DFT results

HSE06 run on interstitial hydrogen close to the interface between Al2O3 and In0.5Ga0.5As(110), 0.2 Å into the amorphous Al2O3 from interface 2, the lower (110) face of In0.5Ga0.5As against Al2O3, bonded to 1 As at charge +1, bonded to 1 Al + 1 Ga at charge -1 (remark: one site in one model; one charge is only metastable; the H stays a proton, with its electrons on the stack's own atoms; this method missed its lab check) finished: thermodynamic charge transition level ε(+1/0) referenced to the In0.5Ga0.5As valence band maximum = 1.14 eV, (+1/0) charge transition level below the CBM of In0.5Ga0.5As = -0.62 eV, (+1/0) charge transition level above the a-Al2O3 VBM = 4.43 eV, CTL (+1/0) depth below the a-Al2O3 CBM = 1.01 eV